Calculated properties

When a bilayer of ZrSSe (Se-Zr-S from the bottom) on SnS2 in AbC BcA stacking (sites lettered from the bottom, anions in capitals, strained to a common lattice) is calculated with DFT (LDA) (remark: not checked against measurements), the valence band maximum with respect to the top-surface vacuum level is -5.830 eV and the energy of the conduction band bottom with the top-side vacuum level set to zero is -5.497 eV.
When SiBr2I2* → SiBr2I* + I* on the Si-terminated Mo5Si3(110) surface is calculated with rev-vdW-DF2 (remark: a much lower path may exist; DFT didn't follow the whole path), the Si-I bond length in the transition state (breaking bond) is 2.88 angstrom, the TS imaginary mode frequency with a frozen slab (absolute value) is 25 cm-1, the net Bader charge of the adsorbate at the transition state is -0.29 e and the ZPE correction to the forward barrier is -0.01 eV.
We ran PBEsol on r²SCAN+rVV10 geometries on the short-circuited Mo(110)/Pca2_1-Hf0.5Zr0.5O2(001)/Mo(110) heterostructure (8 cation planes thick, ordered alloy, bcc Mo strained to fit the film, abrupt single-domain model, polarization counted from cubic fluorite, with Ta in place of the metal of the electrode's first plane at its top interface, at the bottom electrode) (remark: the same calculation in r2SCAN+rVV10 missed its lab check; includes any change in the interface's bonding) and found that its n-type SBH difference between polarization states (away from minus toward the electrode) is 0.04 eV.
When a surface Al atom (bonded to 3 N, and to Xe of the adsorbate; 0.1 Å below the adsorbate-free surface's top heavy atom) beside reacted XeF2 (split into Xe (on Al) and 2 × F (on Al)) on bare AlN(10-10) (coverage 1.08 per nm²) is calculated with r²SCAN ΔSCF on r²SCAN+rVV10 geometries (remark: its lab check passed, but had no case like this; other products may be lower), the ΔBE(Al 2p3/2) vs. the substrate peak is 0.67 eV, the Al 2p3/2 initial-state shift vs. the substrate line is 0.56 eV and the ΔBE_final(Al 2p3/2) vs. substrate peak is 0.11 eV.
We ran G0W0@ωB97X-D3(BJ)//ωB97X-D3(BJ) on gaseous SbMe (name: methylantimony) (remark: not checked against measurements) and found that its vertical ionization energy from occupied level 1 (counted from the HOMO, degenerate levels as one) is 8.3 eV, its vertical ionization energy from occupied level 2 (counted from the HOMO, degenerate levels as one) is 9.9 eV, its vertical ionization energy from occupied level 3 (counted from the HOMO, degenerate levels as one) is 10.5 eV, its vertical ionization energy from occupied level 4 (counted from the HOMO, degenerate levels as one) is 14.4 eV, its vertical ionization energy from occupied level 5 (counted from the HOMO, degenerate levels as one) is 15.3 eV and its vertical ionization energy from occupied level 6 (counted from the HOMO, degenerate levels as one) is 16.8 eV.
We ran DFT-r2SCAN on an O atom (bonded to 1 In and 2 Ga; 3.65 Å from the defect) at an O vacancy (charge +2; the missing O was bonded to 3 Ga; nearest metals Ga at 2.2 Å, Ga at 2.6 Å, Ga at 2.6 Å, Ga at 3.1 Å and Ga at 3.2 Å) in indium gallium oxide (amorphous, 1 In per 2 Ga) (remark: such values missed their lab check; a learned potential made the glass; includes a lasting rearrangement of the glass; the sign means little, as η is near 1) and found that its ¹⁷O quadrupolar coupling constant C_Q is -5.64 MHz and its ηQ is 0.90.
When Ag3Sn [#59] (Strukturbericht D0_a, b < c < a setting, shearing along [010] on (001), other stresses held at zero) is calculated with DFT-PBEsol (remark: not checked against measurements), the critical engineering shear strain at the stress peak is 12 %.
When Os solute substituting for Mo at the 71° mixed dislocation with Burgers vector 1/2⟨111⟩ in Mo [#229] (b = 1/2⟨111⟩, line direction ⟨111⟩, slip plane (110), defect spacing of 8.1 Å along the line) is calculated with RPBE on PBEsol geometries (remark: the same calculation in r2SCAN missed its lab check in other metals), the Eb to the dislocation, positive if attractive is 0.60 eV.
When the reaction Ir(acac)3* → Ir(acac)2* + acac* on Ir(211) predosed with 5.5 CH3 per nm² (1.82 nm² cell, acac: acetylacetonate) is calculated with rev-vdW-DF2 (remark: this method missed its lab check on clean surfaces' barriers; the clean surface's value is doubtful), the ΔΔE_TS (covered − clean, each vs. gas phase) is 3.39 eV.
When Ge-substituted BAs (F-43m, 1.56% Ge occupancy on the B site, 5.7×10²⁰ cm⁻³) (non-SOC calculation, ordered array of neutral impurities, host at its undoped r2SCAN lattice constants) is calculated with HSE06 on r²SCAN geometries (remark: not checked against measurements), the number of conduction electrons per impurity atom is 1 and the calculated intrinsic band gap of the host material is 1.826 eV.
We ran RPBE//rev-vdW-DF2 on the reaction Rh(EtCp)(cod)* → Rh(EtCp)* + cod* on Rh(111) precovered with 10.2 H per nm² (1.57 nm² cell, cod: 1,5-cyclooctadiene) (remark: DFT didn't follow the whole path; the clean surface's value is doubtful) and found that its ΔΔE_TS (covered − clean, each vs. gas phase) is 0.16 eV.
We ran r²SCAN+rVV10 on the band of the N-H stretch of hydrogen-bonded NH2 bonded to Hf and Si (the higher in wavenumber of 2 such; one mode per cell) at the reacting site before the step N-H* + N-Hf(NH2)3* → (N)2Hf(NH2)2* + NH3 (earlier: HfCl4 binds at N-H and loses Cl as HCl, then NH3 replaces the grafted group's Cl with NH2, releasing HCl (three times)) on β-Si3N4(0001) with 6.0 NH2 and 6.0 NH per nm² (1.5 nm² cell) and found that its average length of the bonds undergoing the stretching vibration is 1.021 angstrom, its longitudinal Cartesian force constant between the bonded atoms is 37.7 eV/Å² and its H···N H-bond distance is 2.06 angstrom.
When Mo(C6H6)2 on Si-terminated tetragonal MoSi2(112) in the presence of preadsorbed molybdenum (19.4 × 10¹⁴ atoms/cm²) (slab area 1.65 × 10⁻¹⁴ cm² per cell) is calculated with RPBE//rev-vdW-DF2 (remark: the same calculation in rev-vdW-DF2 missed its lab check on clean surfaces; the surface itself rearranges; an adsorbed state may be short-lived), the adsorption energy ΔE_ads (exothermic negative) is -3.63 eV.
When a vacancy–H defect pair (V_{P}–H_{i}) in cubic GaP (charge -1, spin 1/2, about Cs symmetry, nucleus: P with 4 Ga at 2.35 to 2.39 Å, 2.39 Å from the atom with the most spin, mean of 2 alike) is calculated with PBEsol on HSE06 geometries, the site spin magnetisation (Voronoi-cell integration) is 0.053 electrons.
We ran PBEsol ΔSCF on r²SCAN+rVV10 geometries on a C atom (in C2H6Al; bonded to 3 H and Al; one of 2 alike) of the adsorbed product of the step AlMe3 → AlMe2* + Me* on clean (111) surface of aluminum (θ = 0.91 nm⁻²) (remark: its lab check passed, but had no case like this; the product may have lower forms) and found that its C 1s core-level binding energy relative to EF (calibrated against one experimental peak) is 283.44 eV.
When SiH2I2* → SiHI2* + H* on Cl-precovered Co/Si-terminated CoSi(100) (8.5 Cl/nm²) (slab area 1.17 × 10⁻¹⁴ cm² per cell) is calculated with r²SCAN+rVV10//rev-vdW-DF2 (remark: the same calculation in rev-vdW-DF2 missed its lab check on clean surfaces' barriers; the surface itself rearranges; the layer rearranges into a higher form than its reference, and a lower one may exist; the slab's lower magnetic state isn't used), the reverse Ea relative to isolated adsorbed products is 0.50 eV.
We ran DFT-PBEsol on a single Zn adatom at a B step (with a triangular microfacet) of Ru(0001) and found that its minimum Ru distance at the step's foot is 2.54 angstrom, its AIM atomic charge at the step's foot is 0.19 e and its absolute value of the Hirshfeld magnetic moment at the step's foot is 0.00 μB.
When Cl on O's site in amorphous InGaZnO4 (cooled at 3 K/ps) (at an O site originally bonded to Ga at 1.88 Å, Zn at 2.02 Å, Zn at 2.10 Å, In at 2.29 Å) is calculated with DFT-r2SCAN (remark: a learned potential made the glass; not checked against measurements; one site in one model; includes a lasting rearrangement of the glass), the Fermi level, counted upwards from the conduction band minimum, at which the ion takes two electrons and parts into a neutral O vacancy and a distant ion (charge +1) is 0.79 eV.
When the product complex of the gas-phase protolysis Rh(Me-amd)(CO)2 + HBr → RhBr(CO)2 + HMe-amd (singlet; HMe-amd: N,N'-dimethylacetamidine, Me-amd: N,N'-dimethylacetamidinate) is calculated with r²SCAN-D4//ωB97X-D3(BJ) (remark: not checked against measurements), the relative enthalpy ΔH at 298 K (isolated reactants taken as zero) is -149.3 kJ/mol.
When substitutional C on the As site (CAs) in ordered Ga0.875Al0.125As [#216] (ordered alloy, 16e site, first shell of 1 Al and 3 Ga atoms, mean neighbour distance 2.45 Å) is calculated with DFT-r2SCAN, the Q_Bader(C), q = -1 is -1.79 e.
We ran G0W0@ωB97X-D3(BJ)//ωB97X-D3(BJ) on gaseous SiF2(NMe2) (name: (dimethylamido)difluorosilicon) (remark: not checked against measurements) and found that its vertical ionization energy from occupied level 1 (counted from the HOMO, degenerate levels as one) is 8.6 eV, its vertical ionization energy from occupied level 2 (counted from the HOMO, degenerate levels as one) is 9.6 eV, its vertical ionization energy from occupied level 3 (counted from the HOMO, degenerate levels as one) is 10.4 eV, its vertical ionization energy from occupied level 4 (counted from the HOMO, degenerate levels as one) is 13.5 eV, its vertical ionization energy from occupied level 5 (counted from the HOMO, degenerate levels as one) is 13.8 eV and its vertical ionization energy from occupied level 6 (counted from the HOMO, degenerate levels as one) is 14.5 eV.
We ran DFT-r2SCAN on a S–H defect pair (S_{Ge}–H_{i}) in Ge-I (at the measured lattice, charge +1, C3v symmetry, local vibrational mode: the 3rd highest of 3, 2-fold degenerate) (remark: the cell may be too small) and found that its mode kinetic energy fraction on the defect S is 0.53, its fraction of the mode's kinetic energy on a Ge atom 2.39 Å from the defect's S atom (largest fraction among 3 such atoms) is 0.08, its 2nd highest kinetic energy distribution (KED) fraction among the 3 germanium atoms 2.39 Å from the defect's sulfur is 0.08 and its kinetic energy fraction of the mode localised on the 3rd largest contributor of the 3 Ge neighbours at 2.39 Å from the defect S is 0.08.
We ran r²SCAN molecular dynamics on the Sb primary knock-on atom (PKA) in Sb2Te3 (Bi2Te3-type, 6 Te nearest neighbours, 140 atoms, 0 K, lattice fixed at r2SCAN+rVV10, PKA launched about 3° off [10-10], 42° away from a bonded neighbour, passing 2.1 Å from the Te atom lying 2.4 Å ahead) (remark: not checked against measurements; from the kinematics of one head-on collision with a free atom) and found that its minimum xenon ion kinetic energy to reach the recoil threshold for any stable defect is 9.53 eV and its electron beam energy threshold for any lasting displacement damage is 384 keV.
We ran DFT-r2SCAN on Ni substituting for Al at the (211) twin boundary in θ-CuAl2 (2.71 solute atoms per nm²) (remark: may include another fault beside the boundary) and found that its shortest nickel-aluminum distance is 2.47 angstrom, its shortest nickel-copper distance is 2.50 angstrom and its normal expansion relative to the clean grain boundary is -0.11 angstrom.